Task: estimate the AM05 result for CaLi2SiSTe3 (#8).
Answer: formation energy -0.88 eV/atom

Q: What does DD-r2SCANH give for La2TiO5 (#63)?
A: The computed band gap is 5.51 eV.